| Compound | System | Functional | Remark | Result |
|---|---|---|---|---|
| rhombohedral Pt2Te3(0001) deposited on rhombohedral CuAlO2(01-12) | - | r²SCAN+rVV10 | - | minimum atom–atom distance between film and substrate 2.97 Å; interface dipole barrier 0.11 eV |
| cubic VN(100) deposited on monoclinic CuAl(001) | - | r²SCAN+rVV10 | - | work of separation 2.17 J m⁻²; minimum atom–atom distance between film and substrate 1.94 Å; work function of VN minus that of CuAl -0.24 eV |
| Cr on InAlAs2(110) | - | r²SCAN with HSE06 band edges | this method failed a lab check: a barrier's change between two contacts on one III–V crystal; this method failed a lab check: a barrier's change between two nitrides or other such compounds on Si or Ge | n-type SBH 0.22 eV; p-type SBH 1.14 eV |
| Pnma NiGe(101) on I41/amd TiO2(101) | - | r²SCAN+rVV10 | - | minimum atom–atom distance between film and substrate 1.88 Å; interface dipole barrier -0.46 eV |
| substitutional Sc on the Ni site at the NiSi(100)/Si(111) interface | 1.3×10¹⁴ cm⁻² | HSE06 | another sort of site lies lower; the contact is strongly strained; an idealized interface; the same calculation in r2SCAN failed its lab check | impurity segregation energy (interface minus bulk NiSi) -1.28 eV |
| Mo(110)/MoO2(−101) | - | r²SCAN+rVV10 | - | work of separation 3.29 J m⁻²; W_adh (upper limit 2 × metal surface energy) 3.29 J m⁻²; equilibrium contact angle 91 degrees; interface spacing 1.42 Å |
| Ni3Si/Si(111) interface, with interfacial Al | - | r²SCAN with HSE06 band edges | this method failed its lab check | n-type SBH 0.61 eV; p-type SBH 0.51 eV |
| LaPb3/AlGaSb2(110) interface | - | r²SCAN with HSE06 band edges | this method failed its lab check | n-type SBH 0.59 eV; p-type SBH 0.26 eV |
| TaN(10-10) (P-6m2) deposited on α-Zn2SiO4(11-20) | - | r²SCAN+rVV10 | this method failed a lab check: work of separation | work of separation 1.11 J m⁻² |
| cubic GaP(110) with a tetragonal CuGaS2(110) overlayer | - | r²SCAN+rVV10 with HSE06 band edges | this method missed its lab check | band offset CBM(CuGaS2) − CBM(GaP) -0.21 eV |
| HfSSe/HfS2 heterobilayer | - | r²SCAN+rVV10 | - | binding energy E_b 13.85 meV/Å²; interlayer separation 3.364 Å; interfacial dipole step ΔV -0.004 eV |
| Si0.4375Ge0.5625/Si0.25Ge0.75 on Si0.25Ge0.75(001) | - | HSE06 with spin–orbit coupling | - | band offset CBM(Si0.25Ge0.75) − CBM(Si0.4375Ge0.5625) 0.194 eV; band offset VBM(Si0.4375Ge0.5625) − VBM(Si0.25Ge0.75) -0.124 eV; computed energy gap of Si0.4375Ge0.5625 0.855 eV; computed energy gap of Si0.25Ge0.75 0.925 eV |
| Y3Si5/ZnSe(110) interface | - | r²SCAN with HSE06 band edges | this method failed a lab check: a barrier's change between two contacts on one III–V crystal; this method failed a lab check: a barrier's change between two nitrides or other such compounds on Si or Ge | n-type SBH 0.81 eV; p-type SBH 1.48 eV |
| Hf5Si3/Si(110) interface, with interfacial Bi | - | r2SCAN | - | interfacial energy σ 1.24 J m⁻² |
| Zn(0001)/LaAlO3(10−10) | - | r²SCAN+rVV10 with HSE06 band edges | - | n-type SBH 1.71 eV |
| trigonal Co2AlSi2(01-11) deposited on tetragonal InGaP2(100) [zincblende (110)] | - | r²SCAN+rVV10 | - | minimum atom–atom distance between film and substrate 2.30 Å; interface dipole barrier 0.06 eV |
| IrTe2/GaN(10-10) interface | - | r²SCAN with HSE06 band edges | this method failed its lab check | n-type SBH 1.50 eV; p-type SBH 1.65 eV |
| tetragonal TiAl(001)/triclinic HfZrO4(101) [baddeleyite (-101)] | - | r²SCAN+rVV10 with HSE06 band edges | this method failed a lab check: a barrier's change between two metals on one substrate | n-type SBH 0.65 eV; p-type SBH 4.72 eV |
| 1L Sb2Te3/RhTe2 interface | - | r²SCAN+rVV10 | - | rigid work of separation 0.339 J m⁻²; interface distance d 3.311 Å; work function Φ of the contact 5.059 eV; vacuum-level shift ΔE_vac upon sheet adsorption -0.355 eV |
| In0.5Ga0.5P0.4375Sb0.5625/InAs heterojunction (substrate: InAs(110)) | - | HSE06 with spin–orbit coupling | - | band offset CBM(InAs) − CBM(In0.5Ga0.5P0.4375Sb0.5625) -0.554 eV; band offset VBM(In0.5Ga0.5P0.4375Sb0.5625) − VBM(InAs) 0.309 eV; computed energy gap of In0.5Ga0.5P0.4375Sb0.5625 0.545 eV; computed energy gap of InAs 0.300 eV |
| Ta3B4/SiGe(001) interface | - | r²SCAN with HSE06 band edges | this method failed its lab check | n-type SBH 0.80 eV; p-type SBH 0.23 eV |
| crystalline Ru3Zr/ZrO2, with 2 interfacial O atoms per nm² | - | r²SCAN with HSE06 band edges | a learned potential made the glass; doubtful | p-type SBH 3.588 eV |
| largely disordered MgNi/HfO2, with 2 interfacial O atoms per nm² | - | r²SCAN with HSE06 band edges | a learned potential made the glass; doubtful | p-type SBH 4.36 eV |
| Ir(111)/NiSi(210) | - | r²SCAN+rVV10 | - | interface spacing 1.65 Å |